Simulation summary

r2SCAN+D3(BJ)-ATM gives a substitutional carbon impurity at the nitrogen site (3-fold site) in monoclinic BaN$_3$Cl (No. 11) (1-in-18 replacement) a substitutional energy of 2.65 eV.
r2SCAN+SOC predicts that a substitutional yttrium impurity at the barium site in tetragonal BaMg$_2$AuAg (No. 107) (1-in-5 replacement) has a near-Fermi-level density of states (DOS, window half-width ≈ 0.4 eV) of 0.508 states/eV per atom.
EAM (force field) gives cubic NiPt$_3$Cu$_{12}$ (No. 229) a bulk modulus K of 157 GPa.
HSE06 predicts that the (110) tetragonal Ti$_2$Mo$_2$Ru surface (No. 139) (8.7 Å slab) has a work function Φ of 4.51 eV.
vdW-DF predicts that a substitutional germanium impurity at the phosphorus site (site 3 of 3) in monoclinic ordered In$_{0.6}$Al$_{0.4}$P$_{0.6}$Sb$_{0.4}$ (No. 8) (1-in-9 replacement) (remark: doubtful: it includes the strain energy of another functional's geometry) has a substitutional energy of 1.32 eV.
PBEsol gives Cu substituting for Mg (next to 2 S and 2 Te) in Mg3Zn3S2Te4 (P1) (1 in 9) (remark: doubtful: the moment doesn't fit the electron count, so bands are partly filled on this k-mesh) a total magnetic moment per cell of 0.884 μ_B and a maximum site-projected spin moment of 0.162 μ_B.
HSE06 gives the (100) tetragonal CaIrPtSi$_2$ surface (No. 129) (6.1 Å slab) (remark: doubtful) a work function Φ of 4.09 eV.
HSE06 gives the (110) orthorhombic FeCo$_3$Ge surface (No. 63) (7.6 Å slab) a near-Fermi-level density of states (DOS, window half-width ≈ 0.2 eV) of 0.194 states/eV per atom, a spin polarization around the Fermi energy of 9.60 % and a maximum site-projected spin moment of 3.367 μ_B.
rMS-RPBEl gives orthorhombic SrIrIn$_4$ (No. 51) a near-Fermi-level density of states (DOS, window half-width ≈ 0.4 eV) of 0.293 states/eV per atom.
rev-vdW-DF2 predicts that monoclinic ordered Zr$_{0.5}$Ti$_{0.5}$S$_2$ (No. 10) (remark: doubtful: the gap is so narrow that the bands may be crossed or inverted) has a computed direct band gap of 0.382 eV.
LDA predicts that Cu substituting for Si (site 5 of 8) in 24R-SiC (R3m) (12.5% Cu) (remark: doubtful) has a total magnetic moment per cell of 0.000 μ_B and a maximum site-projected spin moment of 0.000 μ_B.
HSE06 predicts that the (100) tetragonal Ir$_4$Ni$_5$ surface (No. 139) (7.8 Å slab) (remark: doubtful: it includes the strain energy of another functional's geometry) has a γ$_{surf}$ of 1.86 J m-2.
SCAN+rVV10 gives a 2D sheet of monoclinic MgV$_2$Cl$_6$ (No. 12) (layer number N = 1) (remark: not the ground state) an ionization potential (IP) of 5.41 eV.
PET-OMAD-S (machine-learned potential) predicts that LiMgCu12Al2 (Imm2) has a bulk modulus K of 122 GPa.
LDA predicts that the neutral oxygen vacancy in trigonal IrCoPbO$_6$ (No. 149) (27-atom supercell) (remark: doubtful: the cells may be in different spin or electronic states, so their differences needn't come from the stated change) has a total magnetic moment per cell of 0.722 μ_B.
MACE-MPA-0 (machine-learned potential) predicts that hexagonal YNi$_2$In (No. 194) has a bulk modulus K of 75 GPa.
r2SCAN+SOC gives the (10-10) trigonal MgLaCu$_2$Ga$_2$ surface (No. 164) (11.0 Å slab) a near-Fermi-level density of states (DOS, window half-width ≈ 0.2 eV) of 0.613 states/eV per atom.
MACE-MPA-0 (machine-learned potential) predicts that Sn3PbHgSe5 (Cm) has a highest Γ-point phonon frequency of the simulation cell of 135.6 cm^-1.
HSE06 predicts that a substitutional magnesium impurity at the indium site in rhombohedral Zr$_2$InC (No. 166) (1-in-7 replacement) has a substitutional energy of 0.99 eV.
LDA predicts that InAl4N5 (I-4) has a conduction-band effective mass of 0.28 m_e.
optB88-vdW predicts that TaMoN (P4/nmm) (remark: doubtful: it includes the strain energy of another functional's geometry) has a formation energy per atom of -1.02 eV per atom.
PET-OMat-S (machine-learned potential) predicts that NbCrN (P4/nmm) has a formation energy per atom of -0.69 eV per atom.
TM predicts that a neutral Ag interstitial in AuAg5Te8 (I-4) (28-atom cell, from the pure elements) (remark: doubtful: it includes the strain energy of another functional's geometry) has a formation energy E$_f$ of 0.12 eV.
evGW0@r2SCAN gives LaAuS2 (Pc) a computed maximum gap around the Fermi energy of 2.829 eV and a computed E$_{gap}$ (HOMO-LUMO) of 2.829 eV.
optPBE-vdW gives hexagonal ordered YTe$_{0.5}$Se$_{0.5}$ (No. 194) (remark: doubtful: it includes the strain energy of another functional's geometry) a formation energy per atom of -1.62 eV per atom.
r2SCAN predicts that cubic La$_7$Ac (No. 225) has a near-Fermi-level density of states (DOS, window half-width ≈ 0.4 eV) of 1.572 states/eV per atom, a shear modulus (VRH average) of 11.64 GPa, a Young's modulus E in the Hill approximation of 29.88 GPa, an elastic modulus C$_{11}$ of 31.82 GPa, an elastic modulus C$_{12}$ of 18.61 GPa and an elastic modulus C$_{44}$ of 17.00 GPa.
r2SCAN+D3(BJ)-ATM gives a substitutional tellurium impurity at the boron site in cubic silver tetracyanoborate (No. 215) (1-in-4 replacement) (remark: doubtful: it includes the strain energy of another functional's geometry) a substitutional energy of 5.91 eV.
MEAM (force field) gives the (100) surface of PdCu3 (I4/mmm) (7.4 Å film) a γ$_{surf}$ of 1.50 J m-2.
PBEsol predicts that Nb2Pt2Ag5Pd3 (Cm) has a mean atomic volume of 15.8 Å³/atom.
SevenNet-l3i5 (machine-learned potential) gives the (110) tetragonal MgMo$_4$Ir$_5$ surface (No. 123) (5.9 Å slab) a γ$_{surf}$ of 2.42 J m-2.
r2SCAN gives a substitutional sodium impurity at the barium site (site 2 of 2) in 6H-BaFeO$_3$ (No. 194) (1-in-6 replacement) a substitutional energy of 4.06 eV.
r2SCAN+D3(BJ)-ATM gives the (110) tetragonal Ti$_2$Rh surface (No. 139) (8.6 Å slab) a work function Φ of 4.22 eV.